DFT results

GGA-PBEsol run on ScIrCoB2 in I-4m2, neutral B vacancy, 25-atom cell finished: density of states within about 0.4 eV of the Fermi level = 0.591 states/eV per atom
r2SCAN+D3(BJ) run on La2PbI2 in P-3m1, sheet, 3 layers finished: electron effective mass = 0.30 electron masses
GGA-PBEsol run on cubic Ag1 Ca1 Pt4 in F-43m, cubic, Cd replacing Ag, 1 in 8 (remark: doubtful) finished: density of states within about 0.4 eV of the Fermi level = 0.537 states/eV per atom
r²SCAN run on Hf5Te4 in I4/m, Na substituting for Hf (12-fold site), 1 in 15 finished: density of states within about 0.4 eV of the Fermi level = 0.523 states/eV per atom
GGA-PBEsol run on PdCu2 in I4/mmm, neutral Cu-on-Pd antisite, 27-atom cell finished: density of states within about 0.4 eV of the Fermi level = 0.308 states/eV per atom
r2SCAN+D3(BJ) run on monoclinic S4 Sb6 Se2 Te3 in Cm, monoclinic, nanosheet, 2 layers finished: mean distance to the nearest neighbour = 2.775 Å, height between the outermost atoms = 17.01 Å, mean spacing of the layers = 9.863 Å
GGA-PBEsol run on triclinic Ag2 S3 Se1 Sn1 Sr1 in P1, triclinic, neutral S interstitial, 32-atom cell, from the pure elements finished: formation energy = 0.89 eV
GGA-PBEsol run on tetragonal Fe1 Ni3 Pt4 in I4/mmm, tetragonal, neutral Pt on the Fe site, 32-atom cell, from the pure elements finished: formation energy = 0.79 eV